DFT (r2SCAN) run on N_O defect in a-In-Ga-O (In/Ga = 1/2), at an O site originally bonded to Ga at 1.94 Å, Ga at 1.97 Å, In at 2.19 Å (remark: a learned potential made the glass; not checked against measurements, and a related check on crystals missed; the RPA puts such levels lower in energy; one site in one model) finished: charge-state transition level (+1/-1) under the CBM = 0.79 eV
HSE06 (relaxed in HSE06) run on interstitial O2 molecule in 4:1:1 amorphous In-Ga-Zn oxide (ratio In:Ga:Zn), at a site beside a void where it rests at charge 0 as a triplet O2 molecule, with O bonded to no metal, and O bonded to no metal (remark: a learned potential made the glass; not checked against measurements, and a related check on crystals missed; one site in one model) finished: charge-state transition level (0/-2) under the CBM = 0.22 eV, charge-state transition level (0/-1) under the CBM = 0.57 eV, charge-state transition level (-1/-2) under the CBM = -0.12 eV